Relaxed structures from a DFT study of Ni(CH2CHCH2)2 adsorbed on Si-terminated NiSi2(111) precovered with 5.2 CH2CHCH2 per nm²

They can include metastable forms and reference structures, such as a clean host or a free molecule. Learned potentials proposed many of the starting structures, and made any amorphous part.

A slab (C24H40Ni37Si72), relaxed in rev-vdW-DF2 with the first 54 atoms held:
173
Lattice="11.5344 0 0 -5.7672 9.9891 0 0 0 32.5" pbc="T T F"
Si 0 2.22 6
Si 3.845 2.22 6
Si 7.69 2.22 6
Si -1.922 5.55 6
Si 1.922 5.55 6
Si 5.767 5.55 6
Si -3.845 8.879 6
Si 0 8.879 6
Si 3.845 8.879 6
Ni 1.922 1.11 6.785
Ni 5.767 1.11 6.785
Ni 9.612 1.11 6.785
Ni 0 4.44 6.785
Ni 3.845 4.44 6.785
Ni 7.69 4.44 6.785
Ni -1.922 7.769 6.785
Ni 1.922 7.769 6.785
Ni 5.767 7.769 6.785
Si 0 0 7.57
Si 3.845 0 7.57
Si 7.69 0 7.57
Si -1.922 3.33 7.57
Si 1.922 3.33 7.57
Si 5.767 3.33 7.57
Si -3.845 6.659 7.57
Si 0 6.659 7.57
Si 3.845 6.659 7.57
Si 1.922 1.11 9.139
Si 5.767 1.11 9.139
Si 9.612 1.11 9.139
Si 0 4.44 9.139
Si 3.845 4.44 9.139
Si 7.69 4.44 9.139
Si -1.922 7.769 9.139
Si 1.922 7.769 9.139
Si 5.767 7.769 9.139
Ni 0 0 9.924
Ni 3.845 0 9.924
Ni 7.69 0 9.924
Ni -1.922 3.33 9.924
Ni 1.922 3.33 9.924
Ni 5.767 3.33 9.924
Ni -3.845 6.659 9.924
Ni 0 6.659 9.924
Ni 3.845 6.659 9.924
Si 0 2.22 10.709
Si 3.845 2.22 10.709
Si 7.69 2.22 10.709
Si -1.922 5.55 10.709
Si 1.922 5.55 10.709
Si 5.767 5.55 10.709
Si -3.845 8.879 10.709
Si 0 8.879 10.709
Si 3.845 8.879 10.709
Si 7.724 0.004 12.295
Si -1.896 3.337 12.293
Si 1.96 3.309 12.274
Si 5.801 3.333 12.299
Si -3.836 6.659 12.324
Si 0.011 6.663 12.281
Si 3.898 6.655 12.286
Si -5.705 9.967 12.303
Si -1.906 9.963 12.302
Ni 0.042 2.204 13.012
Ni 3.876 2.193 13.012
Ni 1.953 5.541 12.98
Ni -1.901 5.561 13.023
Ni 0.027 8.877 13.025
Ni 3.905 8.865 13.035
Ni 7.722 2.233 13.051
Ni 5.779 5.549 13.104
Ni -3.812 8.862 13.116
Si 9.653 1.097 13.747
Si 1.958 7.751 13.708
Si 5.791 1.107 13.806
Si 0.029 4.444 13.75
Si 3.851 4.402 13.77
Si 1.974 1.11 13.865
Si 7.73 4.458 13.852
Si -1.879 7.758 13.876
Si 5.804 7.769 13.957
Si 0.076 2.229 15.4
Si 2.037 5.535 15.358
Si 3.944 2.232 15.507
Si 7.744 2.221 15.503
Si -1.837 5.55 15.507
Si 0.075 8.851 15.485
Si 3.958 8.918 15.507
Si 5.913 5.649 15.642
Si -3.737 8.935 15.628
Ni 2.031 7.815 15.909
Ni 5.85 1.061 16.045
Ni 9.691 1.149 15.976
Ni 0.11 4.445 15.982
Ni 4.052 4.461 15.988
Ni 2.008 1.227 16.133
Ni 7.792 4.445 16.112
Ni -1.801 7.739 16.142
Ni 5.845 7.857 16.259
Si 2.017 9.967 16.844
Si -1.801 3.332 16.866
Si 5.889 3.294 16.934
Si 0.238 6.602 16.901
Si 3.948 0.016 16.975
Si 0.065 0.164 17.007
Si 3.647 6.541 17
Si -3.719 6.685 17.061
Si 1.356 3.172 17.506
H 3.57 3.898 18.433
C 2.547 5.806 18.55
C 2.547 4.257 18.601
C 1.126 6.419 18.619
C -1.297 3.149 18.704
C 7.955 0.031 18.761
C 0.008 0.911 18.795
C 0.073 2.448 18.813
C 5.744 2.887 18.831
H 3.957 8.666 18.795
H 8.305 1.064 18.945
H 4.765 2.38 18.888
H -3.156 9.373 18.866
C -2.191 9.916 18.872
H 6.499 2.11 19.013
C -3.659 6.553 18.994
H -1.23 4.184 19.088
H 1.176 7.42 19.073
H 3.365 0.943 19.246
H 7.802 5.466 19.169
H 1.187 9.947 19.217
H 0.887 0.491 19.312
H 10.663 0.545 19.345
H 9.462 2.644 19.307
H 0.492 5.793 19.277
H -2.662 6.872 19.336
H 3.093 6.157 19.446
H 5.77 7.066 19.386
H -0.948 8.191 19.422
C 3.134 9.054 19.41
H 2.287 3.954 19.64
C 6.793 7.259 19.736
H 0.5 2.741 19.793
H 5.166 4.801 19.787
C -1.236 9.197 19.753
C 5.844 3.944 19.872
C 3.051 8.651 20.683
C -4.559 8.092 20.769
C 6.697 3.901 20.904
C -0.742 9.661 20.907
H 2.198 1.73 20.953
H 7.39 3.064 21.033
H -0.599 4.762 21.092
H 3.78 7.956 21.106
H -3.561 8.323 21.152
H 4.771 0.666 21.287
H 1.839 5.84 21.299
H 6.132 8.576 21.264
H 2.256 8.998 21.347
H -0.074 9.051 21.518
H 6.74 4.705 21.64
H -0.035 1.288 21.905
C 2.025 1.959 22.011
H 3.889 3.06 22.174
C -0.539 4.682 22.183
Ni 1.214 3.709 22.396
C 1.706 5.662 22.371
C 0.724 1.761 22.531
C 2.969 2.769 22.685
H -1.462 4.368 22.673
C 0.417 5.432 22.906
H 2.484 6.08 23.012
H 0.564 1.671 23.611
H 3.02 2.771 23.78
H 0.263 5.574 23.982

A slab (C18H30Ni36Si72), relaxed in rev-vdW-DF2 with the first 54 atoms held:
156
Lattice="11.5344 0 0 -5.7672 9.9891 0 0 0 32.5" pbc="T T F"
Si 0 2.22 6
Si 3.845 2.22 6
Si 7.69 2.22 6
Si -1.922 5.55 6
Si 1.922 5.55 6
Si 5.767 5.55 6
Si -3.845 8.879 6
Si 0 8.879 6
Si 3.845 8.879 6
Ni 1.922 1.11 6.785
Ni 5.767 1.11 6.785
Ni 9.612 1.11 6.785
Ni 0 4.44 6.785
Ni 3.845 4.44 6.785
Ni 7.69 4.44 6.785
Ni -1.922 7.769 6.785
Ni 1.922 7.769 6.785
Ni 5.767 7.769 6.785
Si 0 0 7.57
Si 3.845 0 7.57
Si 7.69 0 7.57
Si -1.922 3.33 7.57
Si 1.922 3.33 7.57
Si 5.767 3.33 7.57
Si -3.845 6.659 7.57
Si 0 6.659 7.57
Si 3.845 6.659 7.57
Si 1.922 1.11 9.139
Si 5.767 1.11 9.139
Si 9.612 1.11 9.139
Si 0 4.44 9.139
Si 3.845 4.44 9.139
Si 7.69 4.44 9.139
Si -1.922 7.769 9.139
Si 1.922 7.769 9.139
Si 5.767 7.769 9.139
Ni 0 0 9.924
Ni 3.845 0 9.924
Ni 7.69 0 9.924
Ni -1.922 3.33 9.924
Ni 1.922 3.33 9.924
Ni 5.767 3.33 9.924
Ni -3.845 6.659 9.924
Ni 0 6.659 9.924
Ni 3.845 6.659 9.924
Si 0 2.22 10.709
Si 3.845 2.22 10.709
Si 7.69 2.22 10.709
Si -1.922 5.55 10.709
Si 1.922 5.55 10.709
Si 5.767 5.55 10.709
Si -3.845 8.879 10.709
Si 0 8.879 10.709
Si 3.845 8.879 10.709
Si 7.722 0.004 12.296
Si -1.899 3.338 12.294
Si 1.957 3.309 12.274
Si 5.798 3.332 12.299
Si -3.838 6.657 12.324
Si 0.01 6.663 12.281
Si 3.895 6.655 12.287
Si -5.707 9.966 12.303
Si -1.908 9.962 12.302
Ni 0.038 2.204 13.01
Ni 3.873 2.192 13.012
Ni 1.951 5.541 12.981
Ni -1.901 5.562 13.025
Ni 0.025 8.877 13.023
Ni 3.903 8.865 13.035
Ni 7.719 2.234 13.052
Ni 5.777 5.546 13.103
Ni -3.815 8.859 13.115
Si 9.65 1.096 13.748
Si 1.955 7.751 13.712
Si 5.788 1.107 13.805
Si 0.027 4.444 13.753
Si 3.849 4.402 13.77
Si 1.969 1.108 13.859
Si 7.73 4.46 13.854
Si -1.88 7.759 13.878
Si 5.8 7.767 13.954
Si 0.064 2.227 15.397
Si 2.03 5.532 15.36
Si 3.936 2.231 15.505
Si 7.741 2.225 15.505
Si -1.835 5.555 15.511
Si 0.075 8.854 15.482
Si 3.951 8.914 15.508
Si 5.911 5.646 15.64
Si -3.74 8.934 15.625
Ni 2.024 7.811 15.913
Ni 5.844 1.064 16.044
Ni 9.681 1.148 15.978
Ni 0.104 4.44 15.985
Ni 4.047 4.462 15.987
Ni 1.997 1.226 16.124
Ni 7.795 4.45 16.114
Ni -1.8 7.747 16.145
Ni 5.842 7.853 16.256
Si 2.009 9.965 16.843
Si -1.802 3.333 16.88
Si 5.887 3.299 16.924
Si 0.232 6.6 16.908
Si 3.941 0.024 16.977
Si 0.057 0.155 16.995
Si 3.631 6.536 17.01
Si -3.719 6.688 17.057
Si 1.346 3.159 17.505
H 3.567 3.89 18.396
C 2.546 4.239 18.593
C 2.531 5.789 18.557
C 1.107 6.395 18.629
C -1.295 3.138 18.72
C 7.936 0.03 18.761
C -0.006 0.889 18.785
C 0.071 2.425 18.819
C 5.755 2.902 18.819
H 3.936 8.665 18.829
H 8.304 1.056 18.943
H 4.79 2.37 18.884
H -3.157 9.359 18.863
C -2.24 9.978 18.87
H 6.53 2.146 19.005
C -3.638 6.583 18.992
H -1.221 4.165 19.121
H 1.155 7.392 19.091
H 3.22 1 19.186
H 7.867 5.497 19.184
H 1.164 9.968 19.21
H 0.862 0.46 19.309
H 10.641 0.527 19.325
H 9.461 2.626 19.314
H 0.475 5.762 19.282
H -2.651 6.949 19.317
H 5.777 7.031 19.377
C 3.093 9.041 19.423
H 3.07 6.136 19.459
H 2.314 3.917 19.631
H -0.888 8.389 19.573
C 6.792 7.258 19.728
H 0.512 2.697 19.798
H 5.145 4.817 19.751
C -1.258 9.394 19.817
C 5.834 3.97 19.851
C 2.964 8.613 20.684
C -4.591 8.104 20.755
C 4.939 0.001 20.936
C 6.676 3.945 20.89
H 7.377 3.117 21.033
H 3.675 7.91 21.122
H -3.603 8.369 21.139
H 4.603 1.003 21.218
H 6.081 8.562 21.243
H 2.145 8.95 21.324
H 6.702 4.754 21.621
H -0.125 9.499 21.61
